Task: estimate the DFT-PBE result for La2 Na2 O3 Se1 (#44).
Answer: density ρ 4.240 g cm⁻³, average nearest-neighbour interatomic distance 2.439 Å, length of lattice vector a 4.715 Å, b-axis lattice constant 4.960 Å, c lattice constant 15.10 Å and mean distance between the La site and its first-shell neighbors 2.413 Å